First-principles data

1. CuNi2Co (R3m): r2SCAN+rVV10 (remark: doubtful: it includes the strain energy of another functional's geometry) formation enthalpy 0.04 eV atom⁻¹